{"formula": "In-Zn-O in the amorphous phase (In:Zn at. ratio 1:5)", "case": "Zn atom (neighbours O at 1.96, 2.00, 2.02 and 2.02 Å; nearest metal Zn at 3.07 Å), quenched sample no. 6, free of defects", "xc": "r²SCAN", "remark": "not checked against measurements; a learned potential made the glass", "initial-state Zn 1s binding energy relative to the average for zinc in the defect-free film [eV]": -0.19}
{"formula": "amorphous In-Zn oxide (In:Zn = 1:3)", "case": "Zn atom (neighbours O at 1.88, 1.89 and 1.90 Å; nearest metal Zn at 2.74 Å; 2.22 Å from the defect) at an O vacancy (charge +2; the missing O was bonded to 1 In and 3 Zn; nearest metals Zn at 2.2 Å, Zn at 2.2 Å, In at 2.6 Å, Zn at 2.6 Å and Zn at 3.5 Å)", "xc": "r²SCAN", "remark": "not checked against measurements; a learned potential made the glass; without the cell's charged background, about 0.2 eV higher per unit of positive charge; with the core hole its sign may differ", "initial-state Zn 1s binding energy relative to the average for zinc in the defect-free film [eV]": 0.96, "defect-induced initial-state shift in the Zn 1s binding energy of the same atom [eV]": 1.02}
{"formula": "Ga-Zn-O in the amorphous phase (Ga:Zn at. ratio 1:2)", "case": "Zn atom (bonded to 4 O; 3.98 Å from the defect) at an O vacancy holding two H (charge +2; as one H on metal and a hydroxyl; the missing O was bonded to 1 Ga and 3 Zn; nearest metals Ga at 1.7 Å, Zn at 2.3 Å, Zn at 2.8 Å, Zn at 3.0 Å and Zn at 3.4 Å)", "xc": "r²SCAN", "remark": "not checked against measurements; a learned potential made the glass; without the cell's charged background, about 0.2 eV higher per unit of positive charge; with the core hole its sign may differ", "initial-state Zn 1s binding energy relative to the average for zinc in the defect-free film [eV]": 0.31, "defect-induced initial-state shift in the Zn 1s binding energy of the same atom [eV]": 0.25}
{"formula": "amorphous Ga-Zn oxide (Ga:Zn = 1:1)", "case": "Zn atom (bonded to 5 O; to 4 O without the defect; 2.72 Å from the defect) at interstitial H (charge -1; as a hydroxyl; nearest metals Zn at 2.4 Å, Ga at 2.5 Å, Ga at 2.6 Å, Zn at 2.7 Å and Ga at 3.0 Å)", "xc": "r²SCAN", "remark": "not checked against measurements; a learned potential made the glass; metals trap two of the electrons; includes a lasting rearrangement of the glass; without the cell's charged background, about 0.2 eV higher per unit of positive charge; with the core hole its sign may differ", "initial-state Zn 1s binding energy relative to the average for zinc in the defect-free film [eV]": -0.12, "defect-induced initial-state shift in the Zn 1s binding energy of the same atom [eV]": -0.54}
{"formula": "amorphous mixed oxide of indium, gallium and zinc in the atomic proportions 2:1:3", "case": "Zn atom (bonded to 4 O; to 5 O without the defect; 3.30 Å from the defect) at an O vacancy (charge 0; the missing O was bonded to 1 In and 2 Zn; nearest metals Zn at 1.2 Å, In at 1.8 Å, Zn at 2.5 Å, Zn at 3.3 Å and Zn at 3.3 Å)", "xc": "r²SCAN", "remark": "not checked against measurements; a learned potential made the glass; with the core hole its sign may differ", "initial-state Zn 1s binding energy relative to the average for zinc in the defect-free film [eV]": -0.09, "defect-induced initial-state shift in the Zn 1s binding energy of the same atom [eV]": 0.14}
{"formula": "In-Zn-O in the amorphous phase (In:Zn at. ratio 1:2)", "case": "Zn atom (neighbours O at 1.85, 1.89 and 1.98 Å; nearest metal Zn at 2.91 Å; 2.8 Å from the defect) at interstitial H (charge +1; as a hydroxyl; nearest metals Zn at 2.3 Å, In at 2.7 Å, Zn at 2.8 Å, In at 2.9 Å and Zn at 3.0 Å)", "xc": "r²SCAN", "remark": "not checked against measurements; a learned potential made the glass; includes a lasting rearrangement of the glass; without the cell's charged background, about 0.2 eV higher per unit of positive charge; with the core hole its sign may differ", "initial-state Zn 1s binding energy relative to the average for zinc in the defect-free film [eV]": 0.63, "defect-induced initial-state shift in the Zn 1s binding energy of the same atom [eV]": 0.74}
{"formula": "Ga-Zn-O in the amorphous phase (Ga:Zn at. ratio 2:1)", "case": "Zn atom (bonded to 4 O and 1 H; to 4 O without the defect; 2.16 Å from the defect) at interstitial H (charge -1; as H on metal; nearest metals Ga at 1.5 Å, Zn at 2.2 Å, Ga at 2.7 Å, Ga at 3.2 Å and Zn at 3.7 Å)", "xc": "r²SCAN", "remark": "not checked against measurements; a learned potential made the glass; usually not the lowest form at this charge; without the cell's charged background, about 0.2 eV higher per unit of positive charge; with the core hole its sign may differ", "initial-state Zn 1s binding energy relative to the average for zinc in the defect-free film [eV]": -0.18, "defect-induced initial-state shift in the Zn 1s binding energy of the same atom [eV]": -0.10}
{"formula": "amorphous mixed oxide of indium, gallium and zinc in the atomic proportions 5:1:6", "case": "Zn atom (neighbours O at 1.99, 2.01 and 2.12 Å; H at 1.87 Å; nearest metal Zn at 2.64 Å; 1.87 Å from the defect) at an O vacancy with one H 2.1 Å away (charge -1; as H on metal; the missing O was bonded to 2 In and 2 Zn; the metals nearest to the vacant site are In at 1.4 Å, Zn at 2.2 Å, Zn at 2.6 Å, Zn at 2.7 Å and In at 2.7 Å)", "xc": "r²SCAN", "remark": "not checked against measurements; a learned potential made the glass; the structure isn't a minimum in HSE06; it may ionize in a larger cell; metals trap two of the electrons, and in HSE06 such forms are almost never as stable as charge +1; without the cell's charged background, about 0.2 eV higher per unit of positive charge; with the core hole its sign may differ", "initial-state Zn 1s binding energy relative to the average for zinc in the defect-free film [eV]": 0.86, "defect-induced initial-state shift in the Zn 1s binding energy of the same atom [eV]": 0.70}
{"formula": "amorphous Ga-Zn oxide (Ga:Zn = 1:5)", "case": "Zn atom (bonded to 4 O; 2.86 Å from the defect) at interstitial H (charge -1; as H on metal; nearest metals Zn at 1.7 Å, Zn at 2.0 Å, Zn at 2.4 Å, Zn at 2.5 Å and Zn at 2.9 Å)", "xc": "r²SCAN", "remark": "not checked against measurements; a learned potential made the glass; usually not the lowest form at this charge; without the cell's charged background, about 0.2 eV higher per unit of positive charge; with the core hole its sign may differ", "initial-state Zn 1s binding energy relative to the average for zinc in the defect-free film [eV]": 0.03, "defect-induced initial-state shift in the Zn 1s binding energy of the same atom [eV]": 0.03}
{"formula": "amorphous mixed oxide of indium, gallium and zinc in the atomic proportions 2:1:1", "case": "Zn atom (bonded to 4 O; 3.49 Å from the defect) at interstitial H (charge -1; as H on metal; nearest metals In at 1.8 Å, In at 2.7 Å, Zn at 2.8 Å, Zn at 2.9 Å and Zn at 3.5 Å)", "xc": "r²SCAN", "remark": "not checked against measurements; a learned potential made the glass; usually not the lowest form at this charge; without the cell's charged background, about 0.2 eV higher per unit of positive charge; with the core hole its sign may differ", "initial-state Zn 1s binding energy relative to the average for zinc in the defect-free film [eV]": -0.31, "defect-induced initial-state shift in the Zn 1s binding energy of the same atom [eV]": -0.57}
{"formula": "amorphous In-Ga-Zn oxide (In:Ga:Zn = 1:1:2)", "case": "Zn atom (neighbours O at 1.94, 1.99 and 2.04 Å; H at 1.64 Å; nearest metal Zn at 2.70 Å; 1.64 Å from the defect) at an O vacancy with one H 2.1 Å away (charge -1; as H on metal; the missing O was bonded to 2 Ga and 1 Zn; the metals nearest to the vacant site are Ga at 1.4 Å, Ga at 1.4 Å, Zn at 2.1 Å, In at 3.1 Å and Zn at 3.1 Å)", "xc": "r²SCAN", "remark": "not checked against measurements; a learned potential made the glass; metals trap two of the electrons, and in HSE06 such forms are almost never as stable as charge +1; without the cell's charged background, about 0.2 eV higher per unit of positive charge; with the core hole its sign may differ", "initial-state Zn 1s binding energy relative to the average for zinc in the defect-free film [eV]": 0.37, "defect-induced initial-state shift in the Zn 1s binding energy of the same atom [eV]": 0.47}
{"formula": "amorphous mixed oxide of indium, gallium and zinc in the atomic proportions 2:3:1", "case": "Zn atom (bonded to 4 O; to 5 O without the defect; 3.74 Å from the defect) at interstitial H (charge -1; as a hydroxyl; nearest metals In at 2.6 Å, Ga at 2.8 Å, In at 2.9 Å, Ga at 3.0 Å and In at 3.1 Å)", "xc": "r²SCAN", "remark": "not checked against measurements; a learned potential made the glass; metals trap two of the electrons, and in HSE06 such forms are almost never as stable as charge +1; includes a lasting rearrangement of the glass; without the cell's charged background, about 0.2 eV higher per unit of positive charge; with the core hole its sign may differ", "initial-state Zn 1s binding energy relative to the average for zinc in the defect-free film [eV]": -0.20, "defect-induced initial-state shift in the Zn 1s binding energy of the same atom [eV]": 0.25}
{"formula": "In-Zn-O in the amorphous phase (In:Zn at. ratio 2:1)", "case": "Zn atom (bonded to 4 O; 3.77 Å from the defect) at interstitial H (charge +1; as a hydroxyl; nearest metals In at 2.6 Å, In at 2.7 Å, In at 2.7 Å, Zn at 2.8 Å and In at 2.9 Å)", "xc": "r²SCAN", "remark": "not checked against measurements; a learned potential made the glass; includes a lasting rearrangement of the glass; without the cell's charged background, about 0.2 eV higher per unit of positive charge; with the core hole its sign may differ", "initial-state Zn 1s binding energy relative to the average for zinc in the defect-free film [eV]": 0.41, "defect-induced initial-state shift in the Zn 1s binding energy of the same atom [eV]": -0.13}
{"formula": "amorphous InGaZnO4", "case": "Zn atom (bonded to 3 O and 1 H; to 4 O without the defect; 1.65 Å from the defect) at an O vacancy holding one H (charge -1; as H on metal; the missing O was bonded to 2 In and 2 Zn; nearest metals Zn at 1.8 Å, Zn at 2.0 Å, In at 2.1 Å, In at 2.6 Å and Zn at 3.8 Å)", "xc": "r²SCAN", "remark": "not checked against measurements; a learned potential made the glass; it may ionize in a larger cell; metals trap two of the electrons, and in HSE06 such forms are almost never as stable as charge +1; without the cell's charged background, about 0.2 eV higher per unit of positive charge; with the core hole its sign may differ", "initial-state Zn 1s binding energy relative to the average for zinc in the defect-free film [eV]": 0.42, "defect-induced initial-state shift in the Zn 1s binding energy of the same atom [eV]": 0.70}
{"formula": "amorphous mixed oxide of indium, gallium and zinc in the atomic proportions 1:3:2", "case": "Zn atom (bonded to 5 O; 2.17 Å from the defect) at an O vacancy (charge +2; the missing O was bonded to 2 Ga and 1 Zn; nearest metals Ga at 2.0 Å, Zn at 2.2 Å, Ga at 2.2 Å, Ga at 2.9 Å and Ga at 2.9 Å)", "xc": "r²SCAN", "remark": "not checked against measurements; a learned potential made the glass; without the cell's charged background, about 0.2 eV higher per unit of positive charge; with the core hole its sign may differ", "initial-state Zn 1s binding energy relative to the average for zinc in the defect-free film [eV]": 0.47, "defect-induced initial-state shift in the Zn 1s binding energy of the same atom [eV]": 0.68}
{"formula": "In-Zn-O in the amorphous phase (In:Zn at. ratio 1:1)", "case": "Zn atom (bonded to 4 O; 3.76 Å from the defect) at an O vacancy with one H 4.6 Å away (charge -1; as H on metal; the missing O was bonded to 3 In and 1 Zn; the metals nearest to the vacant site are In at 1.7 Å, In at 2.3 Å, In at 2.5 Å, In at 2.5 Å and Zn at 3.5 Å)", "xc": "r²SCAN", "remark": "not checked against measurements; a learned potential made the glass; it may ionize in a larger cell; metals trap two of the electrons, and in HSE06 such forms are almost never as stable as charge +1; without the cell's charged background, about 0.2 eV higher per unit of positive charge; with the core hole its sign may differ", "initial-state Zn 1s binding energy relative to the average for zinc in the defect-free film [eV]": 0.73, "defect-induced initial-state shift in the Zn 1s binding energy of the same atom [eV]": -0.01}
{"formula": "amorphous In-Ga-Zn oxide (In:Ga:Zn = 3:1:1)", "case": "Zn atom (bonded to 5 O; to 4 O without the defect; 3.68 Å from the defect) at an O vacancy with one H 3.6 Å away (charge -1; as H on metal; the missing O was bonded to 2 In and 1 Zn; the metals nearest to the vacant site are In at 1.6 Å, In at 2.1 Å, In at 2.2 Å, Zn at 2.6 Å and Zn at 3.1 Å)", "xc": "r²SCAN", "remark": "not checked against measurements; a learned potential made the glass; it may ionize in a larger cell; metals trap two of the electrons, and in HSE06 such forms are almost never as stable as charge +1; without the cell's charged background, about 0.2 eV higher per unit of positive charge; with the core hole its sign may differ", "initial-state Zn 1s binding energy relative to the average for zinc in the defect-free film [eV]": -0.02, "defect-induced initial-state shift in the Zn 1s binding energy of the same atom [eV]": 0.13}
{"formula": "In-Zn-O in the amorphous phase (In:Zn at. ratio 5:1)", "case": "Zn atom (bonded to 3 O; to 4 O without the defect; 1.71 Å from the defect) at an O vacancy (charge 0; the missing O was bonded to 2 In and 1 Zn; nearest metals Zn at 1.7 Å, In at 2.1 Å, In at 2.5 Å, Zn at 2.7 Å and In at 3.0 Å)", "xc": "r²SCAN", "remark": "not checked against measurements; a learned potential made the glass; it may ionize in a larger cell; with the core hole its sign may differ", "initial-state Zn 1s binding energy relative to the average for zinc in the defect-free film [eV]": 0.83, "defect-induced initial-state shift in the Zn 1s binding energy of the same atom [eV]": 0.92}
{"formula": "amorphous mixed oxide of indium, gallium and zinc in the atomic proportions 1:2:1", "case": "Zn atom (bonded to 4 O; 3.04 Å from the defect) at an O vacancy with one H 2.4 Å away (charge -1; as H on metal; the missing O was bonded to 3 Ga; the metals nearest to the vacant site are Ga at 1.4 Å, Zn at 2.0 Å, Ga at 2.3 Å, Zn at 3.0 Å and Ga at 3.2 Å)", "xc": "r²SCAN", "remark": "not checked against measurements; a learned potential made the glass; metals trap two of the electrons, and in HSE06 such forms are almost never as stable as charge +1; without the cell's charged background, about 0.2 eV higher per unit of positive charge; with the core hole its sign may differ", "initial-state Zn 1s binding energy relative to the average for zinc in the defect-free film [eV]": -0.13, "defect-induced initial-state shift in the Zn 1s binding energy of the same atom [eV]": 0.07}
{"formula": "amorphous mixed oxide of indium, gallium and zinc in the atomic proportions 1:1:4", "case": "Zn atom (bonded to 5 O; 3.67 Å from the defect) at an O vacancy (charge 0; the missing O was bonded to 1 Ga and 2 Zn; nearest metals Ga at 1.5 Å, Zn at 1.7 Å, Zn at 2.2 Å, Zn at 3.1 Å and Zn at 3.2 Å)", "xc": "r²SCAN", "remark": "not checked against measurements; a learned potential made the glass; with the core hole its sign may differ", "initial-state Zn 1s binding energy relative to the average for zinc in the defect-free film [eV]": 0.12, "defect-induced initial-state shift in the Zn 1s binding energy of the same atom [eV]": 0.00}
{"formula": "amorphous mixed oxide of indium, gallium and zinc in the atomic proportions 5:1:3", "case": "Zn atom (bonded to 4 O; 3.48 Å from the defect) at interstitial H (charge -1; as a hydroxyl; nearest metals In at 2.5 Å, In at 2.5 Å, Zn at 2.5 Å, In at 2.6 Å and In at 2.7 Å)", "xc": "r²SCAN", "remark": "not checked against measurements; a learned potential made the glass; it may ionize in a larger cell; metals trap two of the electrons, and in HSE06 such forms are almost never as stable as charge +1; includes a lasting rearrangement of the glass; without the cell's charged background, about 0.2 eV higher per unit of positive charge; with the core hole its sign may differ", "initial-state Zn 1s binding energy relative to the average for zinc in the defect-free film [eV]": -0.07, "defect-induced initial-state shift in the Zn 1s binding energy of the same atom [eV]": -0.49}
{"formula": "amorphous mixed oxide of indium, gallium and zinc in the atomic proportions 3:1:2", "case": "Zn atom (bonded to 4 O; 3.56 Å from the defect) at an O vacancy (charge 0; the missing O was bonded to 1 In and 2 Zn; nearest metals Zn at 1.7 Å, Zn at 1.8 Å, In at 1.8 Å, In at 3.2 Å and Ga at 3.5 Å)", "xc": "r²SCAN", "remark": "not checked against measurements; a learned potential made the glass; with the core hole its sign may differ", "initial-state Zn 1s binding energy relative to the average for zinc in the defect-free film [eV]": 0.07, "defect-induced initial-state shift in the Zn 1s binding energy of the same atom [eV]": 0.03}